First-principles data

1. Rb2AgBr3Cl (Amm2): DFT-r2SCAN electronic DOS in a window of about ±0.4 eV centered on the Fermi energy 0.340 states/eV per atom
2. MoNi9Ga2 (P4/mmm, No. 123), neutral Ga antisite on the Mo site, 48-atom cell: r²SCAN+SOC electronic DOS in a window of about ±0.4 eV centered on the Fermi energy 0.750 states/eV per atom
3. Ge, substitutional vanadium impurity, 1 in 54: DFT-PBEsol (remark: doubtful: the moment doesn't fit the electron count, so bands are partly filled on this k-mesh) electronic DOS in a window of about ±0.4 eV centered on the Fermi energy 0.146 states/eV per atom, degree of spin polarisation around E_F 23.14 %, total magnetic moment per cell 1.856 Bohr magnetons, largest local magnetic moment (spin contribution) 1.583 Bohr magnetons
4. Hf3Ge2 (P4/mbm, No. 127): DFT-r2SCAN electronic DOS in a window of about ±0.4 eV centered on the Fermi energy 0.600 states/eV per atom
5. TaPt (P4/nmm, No. 129): DFT-r2SCAN electronic DOS in a window of about ±0.4 eV centered on the Fermi energy 0.457 states/eV per atom
6. Ta6SbAs8P3 (P1, No. 1), close pair: DFT-r2SCAN electronic DOS in a window of about ±0.4 eV centered on the Fermi energy 0.134 states/eV per atom
7. Mg2Ga5 (I4/mmm, No. 139), Cu dopant on a Mg site, 1 in 12: DFT-r2SCAN electronic DOS in a window of about ±0.4 eV centered on the Fermi energy 0.246 states/eV per atom
8. PtCoO2 (R-3m), Ca substituting for Pt, 7.69% Ca: DFT-PBEsol electronic DOS in a window of about ±0.4 eV centered on the Fermi energy 0.215 states/eV per atom
9. HfNi11P (C2/m, No. 12), neutral missing Ni atom (next to 1 Hf, 12 Ni and 1 P), 26-atom cell: DFT-r2SCAN electronic DOS in a window of about ±0.4 eV centered on the Fermi energy 1.291 states/eV per atom
10. FeNi7 (I4/mmm, No. 139), neutral interstitial H atom, 32-atom cell: DFT-PBEsol electronic DOS in a window of about ±0.4 eV centered on the Fermi energy 1.117 states/eV per atom, total magnetic moment per cell 27.77 Bohr magnetons, largest local magnetic moment (spin contribution) 2.795 Bohr magnetons
11. HfRuCoAl (F-43m, No. 216), Ga dopant on an Al site, 1 in 8: MS-PBEl electronic DOS in a window of about ±0.4 eV centered on the Fermi energy 0.148 states/eV per atom
12. TaVSi2As2 (P4mm, No. 99), neutral As antisite on the Si site, 24-atom cell: DFT-PBEsol electronic DOS in a window of about ±0.4 eV centered on the Fermi energy 0.316 states/eV per atom
13. La2Ir4NiGe3 (P-4m2, No. 115), Ag dopant on an Ir site (site 2 of 3), 1 in 12: DFT-r2SCAN electronic DOS in a window of about ±0.4 eV centered on the Fermi energy 0.648 states/eV per atom
14. Ga5N4As (R3m, No. 160), neutral interstitial O atom, 30-atom cell: DFT-r2SCAN electronic DOS in a window of about ±0.4 eV centered on the Fermi energy 0.041 states/eV per atom
15. NiAs-type NbS, Sb dopant on a Nb site, 1 in 24: DFT-PBEsol electronic DOS in a window of about ±0.4 eV centered on the Fermi energy 0.616 states/eV per atom
16. Ta5B2Ge (Fmmm, No. 69), Nb dopant on a Ta site (4-fold site), 1 in 20: DFT-HSE06 electronic DOS in a window of about ±0.4 eV centered on the Fermi energy 0.250 states/eV per atom